DFT results

formula, symmetry, case, functional, remark, [100] migration barrier ΔE_mig without zero-point vibrational energy (ZPVE) [eV], diffusion barrier along [100] with r2SCAN zero-point correction [eV]
TiSi, Pnma, "interstitial I (I_i) diffusion, host Si pushed off its site and replaced by I in the relaxed initial state", r²SCAN+rVV10 on rescaled r²SCAN geometries, "not checked against measurements; the lowest interstitial has a host atom off its site, which may take a high barrier to reach; in the undisturbed crystal it would dissolve less, bind to vacancies much more strongly and perhaps move faster; the small cell strains the interstitial, raising its energy; the small cell strains the saddle, raising its energy", 2.13, 2.12